Computed values

Formula, Symmetry, System, Theory, Result
bismuth pyrotitanate (Bi2Ti2O7), Ima2, -, "HSE06, on the structure from r2SCAN+rVV10", high-frequency dielectric constant (HSE06) 5.86
LiCa2Mg3, P63/mmc, spin-orbit: if heavy, r2SCAN, "minimum over directions of the phonon-limited resistivity ρ at room temperature (r2SCAN, with SOC correction if any) 11.21 micro-ohm cm; ratio of worst-direction to best-direction resistivity in r2SCAN, after any SOC correction 1.14; phonon-limited resistivity at 77 K from the Ziman formula (r2SCAN, including any spin-orbit correction) 1.67 micro-ohm cm; r2SCAN phonon-limited temperature coefficient of resistivity α at room temperature with any correction for spin-orbit coupling 0.368 % per K; τ_Drude (300 K, r2SCAN, SOC-corrected where applicable) 17.3 fs; plasma energy ħω_p calculated with r2SCAN, including any SOC shift 4.92 eV"